V4Cr2N3 in C2 | r²SCAN | theoretical band gap: 0.0 eV
InAlPBi in P-4m2 | M06-SX (remark: doubtful: the k-mesh, or the interpolation on it, may be too coarse) | theoretical direct gap Eg,dir: 0.189 eV
TiP2O6F2 in P-3 | r²SCAN (remark: doubtful) | electron effective mass: 2.02 mₑ
Pt3Au2 in R-3m | MACE-MPA-0 (machine-learned potential) | enthalpy of formation: 0.0 eV/atom
C2Cl4S2 in P21/c, 1.5 GPa | PET-OMat-S+D3(BJ) (machine-learned potential) | frequency of the lowest Γ-point optical mode (negative values denote imaginary frequencies): 27.43 cm⁻¹
lithium niobate-type magnesium titanium trioxide, (10-10)-plane biaxial strain: +1% | DFT-LDA | E_strain: 2.000 meV atom⁻¹ | mean in-plane stress (negative in compression): 3.175 GPa
ZrPt2S2Se4 in C2/m | DFT-LDA | theoretical band gap: 0.4 eV
Sr2PoS in P4/mmm | rSCAN | theoretical band gap: 2.2 eV
CdIrNiPb in F-43m | GGA-PBEsol | theoretical band gap: 0.0 eV
VW3 in I4/mmm | r²SCAN | lattice parameter a: 4.415 angstrom | unit cell dimension c: 6.248 angstrom | mass density: 16.43 g/cm³ | mean NN distance: 2.704 angstrom | average distance between W and its 8 nearest neighbours: 2.704 angstrom
GaAl2P2Sb in I-4m2, 1 GPa | DD-RSH-CAM | theoretical band gap: 1.6 eV
ZnCdSn2P3Sb in P1 | PET-OMAD-S (machine-learned potential) | frequency of the lowest Γ-point optical mode (negative values denote imaginary frequencies): 54.23 cm⁻¹
La3Tl3Se2STe3 in Cm | MS0 | direction-averaged hole mass mh (harmonic mean): 0.336 mₑ | ΔE_mix vs. R3m LaTlSeTe and R3m LaTlSTe: -0.101 meV atom⁻¹
wurtzite BP in P63mc, -2% biaxial strain in the (0001) plane | r²SCAN | lattice strain perpendicular to the (0001) planes: 0.186 %
Y2RuNi3 in R-3m | PET-OMat-S (machine-learned potential) | enthalpy of formation: -0.4 eV/atom
PbMgC2O6 in R-3, cell parameters taken from BaMgC2O6 | HSE06+BSE | ground-state direct-exciton binding energy: 1.734 eV | energy of the lowest optically active exciton: 4.605 eV | 589 nm refractive index with excitonic contributions included: 1.946